At the PBE level, Cu2InGaO4 [P-3m1] shows a bulk modulus K of 130 GPa.
According to PET-OMAD-S (machine-learned potential), PtInAl2 [P-3m1] has a bulk modulus K of 78 GPa.
At the PBEsol level, CoAgAl2 [P4/mmm] shows a bulk modulus K of 138 GPa.
At the PET-OMat-S (machine-learned potential) level, ordered AlSb0.5As0.5 [P3m1] shows a bulk modulus K of 57 GPa.
At the SevenNet-0 (machine-learned potential) level, LiGaSn2O6 [R3] shows a bulk modulus K of 133 GPa.
At the PBEsol level, CuAu-ordered GaP0.5As0.5 [P-4m2] shows a bulk modulus K of 77 GPa.
According to PBE, YAlN2 [R-3m] has a bulk modulus K of 186 GPa.
At the PBEsol level, Rb2KVO8 [I-42m] shows a bulk modulus K of 34 GPa.
According to MACE-MPA-0 (machine-learned potential), Ga2Si2O7 [C2/c] has a bulk modulus K of 114 GPa.
According to PET-OMat-S (machine-learned potential), TaNb [Cmmm] (on the lattice of TaMo) has a bulk modulus K of 241 GPa.
At the PET-OMat-S (machine-learned potential) level, TaRuN2 [P63/mmc] shows a bulk modulus K of 329 GPa.
At the PBE level, Zr4Co4Sb3P [P-43m] shows a bulk modulus K of 141 GPa.
At the PET-MAD-S 1.6 (machine-learned potential) level, ordered MgS0.75Te0.25 [P3m1] shows a bulk modulus K of 51 GPa.
According to PET-OMat-S (machine-learned potential), Ru2GeSi [P21/m] has a bulk modulus K of 193 GPa.
At the MACE-MPA-0 (machine-learned potential) level, Hf2GeSiO8 [Cmmm] shows a bulk modulus K of 212 GPa.
According to PET-MAD-S 1.6 (machine-learned potential), CdHgSe2 [Pmn21] has a bulk modulus K of 47 GPa.
At the PET-OMat-S (machine-learned potential) level, ordered CdS0.5Te0.5 [P-4m2] shows a bulk modulus K of 43 GPa.
At the PET-OMat-S (machine-learned potential) level, Y2AlN3 [P-3m1] shows a bulk modulus K of 170 GPa.
According to SevenNet-l3i5 (machine-learned potential), Co4AgCu3 [I4/mmm] has a bulk modulus K of 179 GPa.
According to SevenNet-0+D3(BJ) (machine-learned potential), Y2ScInN4 [R3m] has a bulk modulus K of 163 GPa.
According to PET-OMat-S (machine-learned potential), WSiC2 [P3m1] has a bulk modulus K of 225 GPa.
According to PET-OMat-S (machine-learned potential), RuCoAl2 [P4/mmm] has a bulk modulus K of 180 GPa.
According to WC, cubic BaF2 has a bulk modulus K of 61 GPa. As measured, it has a bulk modulus of 58.4 GPa.
According to Stillinger-Weber (force field), zinc-blende ZnSe [F-43m] has a bulk modulus K of 63 GPa. In experiments on it, the bulk modulus is 60 GPa (cubic ZnS type, mean cation polyhedral modulus, equals crystal's by symmetry).